Computed values

## Cu2O (cuprous oxide) (Pn-3m), Ru_Cu, substitution level 1/16
r2SCAN results
net spin moment of the cell: 2.999 μB
largest spin moment on one atom: 1.898 μB

## LiTl2TiCl6 (R-3), (10-10) surface, 4.0 Å film
PBEsol results
surface energy: 0.14 J/m²

## Cd3Mg3Se4Te2 (P1), v_Cd× (site 2 of 3), 24-atom cell, μ_i = μ_i(pure element)
r2SCAN results
formation energy: 3.84 eV

## MgPd2As, (001) film, about 8 Å thick (on the ordered crystal's own axes), with Cd for the outermost Mg
PBEsol results
density of states within about 0.2 eV of the Fermi level: 0.467 states/eV per atom

## Ni3PtSi2 (P4mm), Ge_Si (next to 5 Ni and 4 Pt), substitution level 1/8
r2SCAN results
density of states within about 0.4 eV of the Fermi level: 0.238 states/eV per atom

## V16SiC4 (C2/m), neutral V vacancy (site 3 of 6), 42-atom cell
r2SCAN results
density of states within about 0.4 eV of the Fermi level: 0.742 states/eV per atom

## CuAuCa2 (P4/mmm), Ag_Cu, substitution level 1/8
r2SCAN results
substitution energy: -0.57 eV

## ZrSrP2O8 (P-1), H_O (site 7 of 8), substitution level 1/32
HSE06 results
substitution energy: 6.01 eV

## Bi3Ba5O (Fmmm), v_Bi× (site 3 of 3), 36-atom cell, μ_i = μ_i(pure element)
AM05 results
remark: doubtful: it includes the strain energy of another functional's geometry
formation energy: 1.62 eV

## altaite (lead telluride)
r2SCAN results
calculated widest gap near the Fermi level: 1.089 eV
calculated gap between filled and empty levels: 1.089 eV
experimental value: band gap = 0.29 eV (NaCl type, at L)

## Pt3MnO8, v_O× (next to 3 Pt) in a sheet, 36-atom cell, μ_i = μ_i(pure element)
r2SCAN results
remark: not the ground state
formation energy: 2.05 eV

## TiMo2Ga2 (P4/mbm), (101) surface, 9.1 Å film
HSE06 results
calculated band gap: 0.00 eV